When ScMnGe [P4/nmm] is calculated with DFT (r2SCAN), the d ln μ/d ln V of the magnetic moment μ is 0.84 and the K is 88.3 GPa.
We ran DFT (r2SCAN) on Pd2PtPb [P4/mmm, No. 123] and found that its N(EF) with SOC is 0.21 per eV per atom.
We ran DFT (r2SCAN) on CaAgIn5 [P4/mmm, No. 123] and found that its avg. Bader charge (Ca) is 1.30 e, its avg. Bader charge (Ag) is -0.56 e and its avg. Bader charge (In) is -0.15 e.
We ran DFT (r2SCAN) on Ba2LaAuO6 [Fm-3m, No. 225] and found that its ΔE(VB1–VB2) is 0.00 eV.
When Cu2RhSe4 [P2/m, No. 10] is calculated with DFT (r2SCAN) (remark: metallic, and in good metals electrons carry most of the heat), the K/μ is 2.95, the longitudinal wave speed cL is 4.07 km s⁻¹, the shear wave velocity is 1.96 km s⁻¹, the mean sound velocity vm is 2.21 km s⁻¹, the ΘD is 246 K and the lower limit of lattice thermal conductivity is 0.62 W/m-K.
When CuWO4 [P21/c, No. 14] is calculated with r2SCAN+U, the energy above the ground-state hull is 88 meV atom⁻¹ and the D_calc is 7.83 g/cm3. When CuWO4 (P-1) is measured, the density is 7.5 g/cm³ (298 K).
When Ti2VMo2 [R-3m, No. 166] is calculated with DFT (r2SCAN), the local magnetic moment on Ti is 0.30 μ_B, the local magnetic moment on V is -0.29 μ_B and the local magnetic moment on Mo is 0.05 μ_B.
When Mg3Ag2Bi [P4/mmm, No. 123] is calculated with DFT (r2SCAN), the volume-specific absorption cross-section σ_abs/V of a small sphere in H₂O (400–700 nm) is 11 μm²/μm³ and the volume-specific absorption cross-section σ_abs/V of a small sphere in H₂O (700–1350 nm) is 2.1 μm²/μm³.